Calculated properties

r2SCAN gives a neutral Ge antisite on the vanadium site (13-fold site) in Ge2PV6 in #157 (27-atom cell, from the pure elements) an E_f of 2.2 eV.
PBEsol predicts that a neutral Mg vacancy (9-fold site) in La3Mg4Sc in #123 (32-atom cell, from the pure elements) has an E_f of 1.5 eV.
r2SCAN predicts that a neutral O vacancy (next to 1 Ta and 2 V) in O4TaV in #119 (30-atom cell, from the pure elements) has an E_f of 5.4 eV.
r2SCAN gives a neutral P vacancy (site 1 of 2) in AlAs4Ga5P2 in #156 (36-atom cell, from the pure elements) an E_f of 3.9 eV.
PET-OMAD-S (machine-learned potential) gives a neutral Te vacancy (site 2 of 6) in Mg2STe6Zn5 in #160 (42-atom cell, from the pure elements) an E_f of 2.6 eV.
r²SCAN+SOC gives a neutral La vacancy in Al2LaSi2 in #164 (45-atom cell, from the pure elements) (remark: doubtful: it includes the strain energy of another functional's geometry) an E_f of 3.4 eV.
optB86b-vdW predicts that a neutral Pt-on-Si antisite (8-fold site) in Mg2Pt4AlSi3 in P-4m2 (40-atom cell, from the pure elements) (remark: doubtful: it includes the strain energy of another functional's geometry) has an E_f of -0.9 eV.
HSE06 predicts that the neutral O interstitial in ordered MoP0.75As1.25 in #8 (36-atom cell, from the pure elements) (remark: doubtful: it includes the strain energy of another functional's geometry) has an E_f of -0.9 eV.